Computed values

r²SCAN ΔSCF on r²SCAN+rVV10 geometries run on dehydrated a-SiO2 surface carrying free OH groups (1.4 per nm²) alongside strained, exposed Si atoms, O atom (in CH3O; bonded to C, and to Si of the surface; accepting an H bond from O) of reacted Hf(OMe)4 (split into C3H9HfO3 (on O and Si) and CH3O (on Si)), adsorbate coverage of 0.69 per nm² (remark: its lab check passed, but had no case like this; one small patch, and a learned potential made the glass; the surface is metastable, as it has a lower form; other products may be lower) finished: O 1s core-electron binding energy (CEBE) from the adsorbate-free substrate's vacuum level on a scale anchored to one measured line = 537.99 eV, O 1s chemical shift referenced to the substrate's own O 1s line = -0.18 eV, O 1s CLS in the initial-state approximation, relative to the substrate peak = -0.24 eV, final-state (screening) contribution to the O 1s binding energy shift from the substrate line = 0.06 eV
RPBE//r²SCAN+rVV10 run on initially bare InP(110), after adsorbing 10.9 Cl per nm², reaction Cl(g) → Cl(surface), 1.47 nm² cell (remark: r2SCAN+rVV10 missed its lab check on metals; a rebuilt layer, which a real surface needn't reach) finished: average reaction energy from zero to this coverage = -2.58 eV
a collision-limit estimate on PBE0-D3(BJ) run on the gas-phase reaction Cr(CO)5(PEt3) → Cr(CO)5 + PEt3 (remark: not checked against measurements) finished: log10 k_∞ (s⁻¹), upper bound, 200 °C = -4.4, log10 k_∞ (s⁻¹), upper bound, 300 °C = -0.1, log10 k_∞ (s⁻¹), upper bound, 400 °C = 2.9
DFT-HSE06 run on monoclinic IGZO (InGaZnO4) (space group P2/m, monoclinic), vacancy on the In sublattice next to a vacancy on the O sublattice, ordered cation sublattice, sites In(6 O, d̄ = 2.19 Å) and O(3 In + 1 Zn, d̄ = 2.12 Å), M = 1 μB at q = +2 and 2 μB at q = +1, metastable state for q = +1 (remark: one charge is never the lowest (negative U); such energies were too low in their lab check) finished: E_abs for electron photoemission to the conduction band from q = +1 (vertical) = 1.03 eV, E_em^vert (h⁺ capture, initial q = +1) = 1.99 eV
r²SCAN+rVV10 run on rutile TiO2 with 4 Al for Ti and 2 O vacancies in 12 formula units, lowest arrangement found, stress-free, space group Pmma (remark: not checked against measurements) finished: Al-site ECoN = 5, max. Al displacement from ideal site = 0.24 Å, max. O displacement from ideal site = 0.19 Å
RPBE//rev-vdW-DF2 run on Mo(CH3)Cl2 on Mo(110) (remark: the same calculation in rev-vdW-DF2 missed its lab check; some starts fell apart, so it may be short-lived) finished: energy of formation from Mo(s), CH4(g), HCl(g) and H2(g) = -0.84 eV
rev-vdW-DF2 run on CH3CH(CH3)NC(CH3)O adsorbed on Co(0001) finished: shortest O–Co bond length between adsorbate and surface = 2.06 Å, shortest N–Co bond length between adsorbate and surface = 2.02 Å, largest C-C bond length inside the adsorbate = 1.53 Å, d(C–O) in the adsorbate = 1.32 Å, largest C-N bond length inside the adsorbate = 1.48 Å
DFT-r2SCAN run on W (space group Im-3m), in uniaxial strain normal to (100), lateral lattice held finished: length of the most stretched W–W bond at 0% tensile strain = 3.167 Å, length of the most stretched W–W bond at 1.2% tensile strain = 3.205 Å, length of the most stretched W–W bond at 3% tensile strain = 3.262 Å, length of the most stretched W–W bond at 6% tensile strain = 3.357 Å, length of the most stretched W–W bond at 9% tensile strain = 3.452 Å, length of the most stretched W–W bond at 12% tensile strain = 3.547 Å
RPBE run on O₂Si≡Si• centre near the SiO2/Si(001) interface, model 2, 0.9 Å into the amorphous SiO2 from interface 1, total charge 0, reaction: Si-H → bare Si + H on a nearby anion (remark: one path at one site in one model; the same calculation in HSE06 missed its lab check) finished: energy of reaction (final minus initial state) = 2.33 eV
PBEsol ΔSCF on r²SCAN+rVV10 geometries run on HfO2(-111) (monoclinic, hydroxylated, 2.3 terminal OH nm⁻² + 2.3 bridging OH nm⁻²), C atom (in C8H13HfO; bonded to 3 H and O) of the adsorbed product of the step O-H* + Hf(MeCp)2Me(OMe) → O-Hf(MeCp)Me(OMe)* + MeCpH, adsorbate coverage of 0.76 per nm² (remark: its lab check passed, but had no case like this; the product may have lower forms) finished: C 1s core-electron binding energy (CEBE) from the adsorbate-free substrate's vacuum level on a scale anchored to one measured line = 291.25 eV
harmonic transition-state theory on RPBE//rev-vdW-DF2 run on formation of SiH3* and hfac* from SiH3OC(CF3)(CHC(CF3)(O))* on the (111) facet of Cu, hfac: hexafluoroacetylacetonate (remark: it probably has a faster way to split; the reactant is unbound in this method, so this means little) finished: log10 k_fwd (s⁻¹) at 200 °C = 13.0, log10 k_fwd (s⁻¹) at 300 °C = 13.1, log10 k_fwd (s⁻¹) at 400 °C = 13.1
ωB97X-D3(BJ) run on gaseous PH2Br⁻, doublet, anion of: bromophosphine finished: vibrational zero-point energy = 0.426 eV
r²SCAN+rVV10 run on amorphous Si3N4 with 4.3 NH2 and 4.3 NH per nm², reaction EtSH → SEt* + H* (by S-H scission, opening one of the surface's Si-N bonds; EtSH = ethanethiol), 1.16 nm² cell (remark: its edge-sharing tetrahedra may be unusually reactive; one patch of a glass that a learned potential made; the slab has a lower form) finished: H–N bond length of the newly formed bond in the product = 1.01 Å, S–Si bond length of the newly formed bond in the product = 2.18 Å
B2GP-PLYP-D3(BJ)//ωB97X-D3(BJ) run on dissociative electron attachment to gas-phase MoCl(NH2) forming NH2⁻ and MoCl (remark: not checked against measurements) finished: minimum energy thermochemically required for the reaction at 0 K = 2.78 eV
one-shot HSE06 on r²SCAN+rVV10 orbitals and geometries run on isolated slab of 6 cation layers cleaved from bulk rutile TiO2 (P42/mnm) along the (100) plane, 2×2 slab model with a 54 Å² cross section, 3 NH3 added to each of its two faces (remark: not checked against measurements) finished: surface energy (mean of both faces, relative to the crystal and free NH3 at 0 K) = 0.06 J m-2, ΔE per adsorbed NH3 with respect to the clean film (negative when adsorption is favored) = -0.780 eV
r²SCAN on r²SCAN+rVV10 geometries run on clean Rh(111) surface, C atom (bonded to 3 H and Si; one of 3 alike) of intact adsorbed SiMe3(NMe2), adsorbate coverage of 1.01 per nm² finished: Q_Bader of C (ground state) = -0.79 e, Bader charge on C in the core-hole state, including the charge of the hole = -1.45 e, screening electrons gained by the adsorbate with the core hole (Bader count, which overstates charge transfer) = 0.39, initial-state ΔBE(C 1s) range across like atoms (max − min) = 0.07 eV
ωB97X-D3(BJ) run on gaseous (CF3)2CO⁺, doublet, cation of: hexafluoroacetone finished: maximum Hirshfeld atomic spin population for C = 0.13, Hirshfeld spin population ρ_spin(O) = 0.41
DFT-r2SCAN run on amorphous indium gallium oxide with an atomic In:Ga ratio of 1:2, Ga atom (bonded to 5 O; to 6 O without the defect; 3.74 Å from the defect) at an O vacancy (charge 0; the missing O was bonded to 1 In and 2 Ga; nearest metals Ga at 1.6 Å, Ga at 1.8 Å, In at 2.2 Å, Ga at 3.2 Å and Ga at 3.5 Å) (remark: such values missed their lab check; a learned potential made the glass) finished: ⁷¹Ga QCC (C_Q) = -22.1 MHz, electric field gradient asymmetry parameter = 0.82
DFT-HSE06 run on zinc-blende BP (space group F-43m), Sn on P's site (remark: unreliable, as a larger cell changes the relaxation energy greatly; not checked against measurements) finished: mean phonon energy of the q → q − 1 electron-capture transition with q = 0 = 84 meV
rev-vdW-DF2 run on single B-for-Si substitution 3.1 Å beneath the terminating Ni layer of δ-Ni2Si(100), axis convention b < a < c (remark: this method missed its lab check on pure metals; the clean slab may be magnetic) finished: substitutional incorporation energy (B source: gaseous BH3 minus 3/2 H2, Si sink: crystalline Si) = 0.22 eV
scalar-relativistic LDA run on an isolated pair of neutral Ar and Ta atoms, lowest electronic state found, relative to the separate atoms (remark: not checked against measurements; lacks spin-orbit coupling, which matters here) finished: pair interaction energy at an interatomic distance of 1 Å = 137.7 eV, pair interaction energy at an interatomic distance of 1.1 Å = 90.19 eV, pair interaction energy at an interatomic distance of 1.2 Å = 59.46 eV, pair interaction energy at an interatomic distance of 1.3 Å = 39.53 eV, pair interaction energy at an interatomic distance of 1.4 Å = 26.27 eV, pair interaction energy at an interatomic distance of 1.5 Å = 17.39 eV
HSE06-D3(BJ)//r²SCAN+rVV10 run on otherwise clean Ge(001)-2×1, strained by −1.5% in its plane, reaction BH2* → BH* + H* (decomposition of an adsorbed fragment; the group's H moves to a surface Ge atom that is three or more bonds from its site, and its B atom bonds to a surface Ge atom that is two bonds from its site) at the two atoms of one dimer (Ge-BH2 and Ge-H), 2.48 nm² cell (remark: not checked against measurements; the surface rearranged as it relaxed) finished: reaction energy to the product, at the best site found = 0.58 eV
DFT-r2SCAN run on cubic trimolybdenum silicide (Mo3Si) (space group Pm-3n, cubic), F bound to the Si vacancy, F coordinated by 5 Mo finished: q_Bader(F) = -0.78 e, F Bader volume = 8.9 Å³
HSE06 on r²SCAN+rVV10 geometries run on Sr-site-substituted SrHfO3 in the perovskite structure (2 Ba per 8 f.u.), single stress-free SQS cell, P21/m (remark: not checked against measurements) finished: theoretical energy band gap = 5.62 eV
RPBE//rev-vdW-DF2 run on N2H4(ads) → NH2NH(ads) + H(ads) on Ir(111) at a F precoverage of 13.6 nm⁻², in-plane cell area 1.03 nm² (remark: not checked against measurements) finished: reaction energy with each species adsorbed separately = 1.10 eV
RPBE//rev-vdW-DF2 run on the reaction Al(CH3)3F* + TiF3* → Al(CH3)2F* + Ti(CH3)F3* on Al-terminated γ-TiAl(110) (remark: may include the slab's own magnetism; a lower minimum lies just before the saddle) finished: E_act vs. separately adsorbed reactants = 0.85 eV
PBEsol ΔSCF on r²SCAN geometries run on ZB gallium(III) arsenide, N replacing As next to a vacancy on the As sublattice, charge -1, atom: Ga with 1 N at 2.11 Å, 2 As at 2.54 to 2.72 Å and 1 Ga at 2.86 Å, 2.1 Å from the defect (remark: such values missed their lab check, which had only other elements; one k-point can split like atoms by about 0.3 eV) finished: E_B(Ga 2p) − E_B(Ga 2p, perfect crystal) = -0.32 eV
r²SCAN+rVV10 run on hydroxylated α-Al2O3(0001) (15.3 bridging OH/nm²), band of the Mo-O stretch of O bonded to Al and Mo (one mode per cell) at the reacting site before the step O-MoF5* + H2O → O-MoF4(OH)* + HF (earlier: MoF6 binds at O-H and loses F as HF), in-plane cell area of 1.4 nm² (remark: not checked against measurements) finished: infrared intensity I_⊥ (per cell, field perpendicular to the surface plane) = 160 km/mol
optB88-vdW//rev-vdW-DF2 run on tetragonal Ir3Si (space group I4/mcm, tetragonal) (remark: not checked against measurements) finished: G_f at 200 °C (harmonic phonon calculation) = -0.316 eV/atom, G_f at 300 °C (harmonic phonon calculation) = -0.317 eV/atom, G_f at 400 °C (harmonic phonon calculation) = -0.317 eV/atom
DFT-r2SCAN run on InGaZnO4 (space group R3m) doped with 1.4×10²¹ cm⁻³ Si on 11.1% of the Ga sites, non-SOC calculation, crystal with distinct Ga and Zn layers, ordered array of charge-neutral dopants, undoped lattice constants from r2SCAN (remark: not checked against measurements) finished: ΔE_V on doping (host-core aligned) = -0.071 eV, valence-band-edge spectral weight after doping = 97 %, Si character at the top of the valence band = 0.1 %, ΔE_C on doping (host-core aligned) = -0.066 eV, band-unfolding weight of the CBM state = 99 %, fraction of the conduction band edge state on silicon = 1.3 %
ωB97M-V//ωB97X-D3(BJ) run on gas-phase CO elimination from MoBr2(CO)2⁻ yielding MoBr2(CO)⁻ (remark: not checked against measurements) finished: D(0 K) = 1.92 eV
HSE06 on r²SCAN geometries run on SnO2 (P42/mnm) with W on 6.25% of the Sn sites (1.7×10²¹ cm⁻³), periodic array of neutral dopants, at the undoped r2SCAN lattice, no spin-orbit coupling (remark: not checked against measurements) finished: theoretical intrinsic band gap of the host material = 2.827 eV